crystal	symmetry	system	method	remark	result
Al$_{5}$P$_{2}$AsSb$_{2}$	R3m	-	DFT-PBEsol	-	lowest q = 0 optical phonon frequency ν$_{opt}$ (minus sign if imaginary) 39.35 cm⁻¹
Nb$_{3}$Au$_{2}$	I4/mmm	(001)-plane biaxial strain: +2.4%	DFT-PBEsol	-	lowest q = 0 optical phonon frequency ν$_{opt}$ (minus sign if imaginary) 93.80 cm⁻¹
Al$_{5}$As$_{3}$Sb$_{2}$	I$\bar{4}$m2	-	PET-OMAD-S+D3(BJ) (machine-learned potential)	-	lowest q = 0 optical phonon frequency ν$_{opt}$ (minus sign if imaginary) 50.42 cm⁻¹; average κ$_{L}$ at room temperature 21.94 W m-1 K-1; phonon thermal conductivity perpendicular to the c-axis at room temperature 25.90 W m-1 K-1; direction-averaged lattice contribution to the thermal conductivity at room temperature with every element isotopically pure 22.11 W m-1 K-1
WMo2C3	Cm	-	DFT-PBEsol	-	lowest q = 0 optical phonon frequency ν$_{opt}$ (minus sign if imaginary) 213.8 cm⁻¹; dimensionless electron–phonon coupling λ$_{el}$-ph 0.172; electron mean free path at room temperature 22.79 nm
CuGeBi	F$\bar{4}$3m	-	DFT (LDA)	-	lowest q = 0 optical phonon frequency ν$_{opt}$ (minus sign if imaginary) 84.72 cm⁻¹
Y$_{2}$Co$_{2}$Te	P$\bar{6}$m2	-	DFT-PBEsol	-	lowest q = 0 optical phonon frequency ν$_{opt}$ (minus sign if imaginary) 93.01 cm⁻¹
TlNbO$_{3}$	R3m	-	HSE12	-	lowest q = 0 optical phonon frequency ν$_{opt}$ (minus sign if imaginary) 106.3 cm⁻¹
In3AlPAs3	Pmm2	at 2 GPa	PET-OMat-S (machine-learned potential)	-	lowest q = 0 optical phonon frequency ν$_{opt}$ (minus sign if imaginary) 44.95 cm⁻¹
CsLiCdTe2	I-4m2	-	PET-OMat-S (machine-learned potential)	-	lowest q = 0 optical phonon frequency ν$_{opt}$ (minus sign if imaginary) 40.55 cm⁻¹
Ta$_{3}$Mo$_{2}$Rh	P4/mmm	-	DFT-PBEsol	-	lowest q = 0 optical phonon frequency ν$_{opt}$ (minus sign if imaginary) 70.73 cm⁻¹; ab-plane electron-phonon resistivity at room temperature 22.34 μΩ cm; phonon-limited electrical resistivity ρ$_{c}$ at room temperature 31.99 μΩ cm; dimensionless electron–phonon coupling λ$_{el}$-ph 0.489; electron mean free path at room temperature 7.161 nm
CoNiW$_{2}$Sb$_{4}$	P$\bar{3}$m1	-	DFT-PBEsol	-	lowest q = 0 optical phonon frequency ν$_{opt}$ (minus sign if imaginary) 81.91 cm⁻¹
SiSSe	I2$_{1}$2$_{1}$2$_{1}$	-	DFT-PBEsol	-	lowest q = 0 optical phonon frequency ν$_{opt}$ (minus sign if imaginary) 66.02 cm⁻¹; average κ$_{L}$ at room temperature 5.674 W m-1 K-1; direction-averaged lattice contribution to the thermal conductivity at room temperature with every element isotopically pure 5.853 W m-1 K-1
NbCoNiAl	F$\bar{4}$3m	at 6 gigapascals	DFT-HSE06	doubtful	lowest q = 0 optical phonon frequency ν$_{opt}$ (minus sign if imaginary) 206.8 cm⁻¹
VCrIr$_{3}$Fe$_{3}$	P$\bar{6}$m2	-	DFT-r2SCAN	doubtful	lowest q = 0 optical phonon frequency ν$_{opt}$ (minus sign if imaginary) 96.58 cm⁻¹
CaBeSbH	P3m1	-	DFT-PBEsol	-	lowest q = 0 optical phonon frequency ν$_{opt}$ (minus sign if imaginary) 156.4 cm⁻¹; average high-frequency dielectric constant 10.62; n$_{avg}$ (long-wavelength limit, mean over directions) 3.258; Δn (n$_{e}$ − n$_{o}$) -0.316
RbMgBiBr$_{6}$	P312	fixed CsMgBiBr$_{6}$ cell	DFT (LDA)	-	lowest q = 0 optical phonon frequency ν$_{opt}$ (minus sign if imaginary) 27.31 cm⁻¹
Ba3SrTa2Se9	P-3m1	-	DFT-PBEsol	-	lowest q = 0 optical phonon frequency ν$_{opt}$ (minus sign if imaginary) -91.88 cm⁻¹
Y$_{6}$SnSiC$_{2}$	Fm$\bar{3}$m	-	MACE-MPA-0 (machine-learned potential)	-	lowest q = 0 optical phonon frequency ν$_{opt}$ (minus sign if imaginary) -49.85 cm⁻¹
TiAu$_{4}$Al	Cmmm	-	EAM (force field)	-	lowest q = 0 optical phonon frequency ν$_{opt}$ (minus sign if imaginary) -29.13 cm⁻¹
V$_{3}$PdN	Pm$\bar{3}$m	-	DFT-PBEsol	-	lowest q = 0 optical phonon frequency ν$_{opt}$ (minus sign if imaginary) 164.7 cm⁻¹; dimensionless electron–phonon coupling λ$_{el}$-ph 0.435; electron mean free path at room temperature 3.140 nm
MgSc$_{2}$CAs	P4/mmm	fixed MgSc$_{2}$CSb cell	DFT-PBEsol	-	lowest q = 0 optical phonon frequency ν$_{opt}$ (minus sign if imaginary) 84.21 cm⁻¹
Hg2Zn3S5	R3m	+2% uniaxial strain along [11-20]	DFT-PBEsol	-	lowest q = 0 optical phonon frequency ν$_{opt}$ (minus sign if imaginary) 22.86 cm⁻¹
ZrNiP	P$\bar{6}$m2	-	PET-OMat-S (machine-learned potential)	-	lowest q = 0 optical phonon frequency ν$_{opt}$ (minus sign if imaginary) 145.0 cm⁻¹
VPdS$_{2}$	R$\bar{3}$m	-	PET-OMat-S (machine-learned potential)	-	lowest q = 0 optical phonon frequency ν$_{opt}$ (minus sign if imaginary) 90.41 cm⁻¹